Computed values

Compound; Space group; Functional; Remark; Result
PbHg4Te5; #119; SCAN; doubtful: it includes the strain energy of another functional's geometry; E_f -0.14 eV atom⁻¹
KMgCuSe2; #13; GGA-PBEsol; -; V/N 25.5 Å³/atom
In6BAsP2Sb4; #8; r²SCAN; -; "density 5.497 g/cm3; mean nearest-neighbour distance 2.528 Å; lattice parameter a 18.86 Å; b 4.346 Å; cell length c 10.52 Å; conventional unit-cell parameter β 111.9 deg"
KScSiSe2S2; #4; MACE-MPA-0 (machine-learned potential); -; V/N 25.9 Å³/atom